Simulation summary

[rev-vdW-DF2] NH2NH adsorbed on Mo(321) precovered with 1.2 PhEt per nm², 1.67 nm² cell, PhEt: ethylbenzene: net Bader charge of the adsorbate = -0.55 e, adsorbate-induced work function change = -0.27 eV, highest harmonic vibrational frequency of the adsorbate = 3332 cm-1
[rev-vdW-DF2] CF3C(O)CC(CF3)O adsorbed on Rh(100): net Bader charge of the adsorbate = -1.18 e, work function shift on adsorption at 1 adsorbate per 1.82 nm² = 0.30 eV, highest harmonic vibrational frequency of the adsorbate = 1477 cm-1